crystal & symmetry & case & method & remark & result \\
\hline
NaBaLaBr6 & P3 & +0.5% biaxial strain in the (0001) plane & PET-MAD-S 1.6 (machine-learned potential) & - & elastic strain energy 0.206 meV/atom; average in-plane stress (tensile positive) 0.213 GPa \\
rhombohedral N₃Nb₂V & R32, #155 & +2.4% uniaxial strain along [1-100] & PET-MAD-S 1.6 (machine-learned potential) & - & elastic strain energy 8.540 meV/atom; stress along the uniaxial loading direction (positive for tension) 11.01 GPa \\
MoPt2 & Immm & +2% biaxial strain in the (010) plane, other dimensions held & MEAM (force field) & - & elastic strain energy 21.13 meV/atom; average in-plane stress (tensile positive) 10.72 GPa \\
famatinite-type As₄GaIn₃ & - & +3% uniaxial strain along [001] & LDA & - & elastic strain energy 4.084 meV/atom; stress along the uniaxial loading direction (positive for tension) 1.810 GPa \\
1T-PtS2 & P-3m1 & +6.75% shear strain between [11-20] and [0001] & optB88-vdW & - & elastic strain energy 6.812 meV/atom; tangential stress 1.670 GPa \\
tetragonal InSb₂Sn & P4/mmm, #123 & -3% biaxial strain in the (001) plane, other dimensions held & r²SCAN & doubtful & elastic strain energy 27.56 meV/atom \\
coesite (O₂Si) & - & +1% biaxial strain in the (100) plane & non-SCC DFTB (tight binding) & - & elastic strain energy 1.306 meV/atom; average in-plane stress (tensile positive) 1.971 GPa \\
tetragonal FeNi₄Zn₃ & P4/mmm, #123 & +1% biaxial strain in the (001) plane & GGA-PBEsol & - & elastic strain energy 0.594 meV/atom; average in-plane stress (tensile positive) 0.974 GPa \\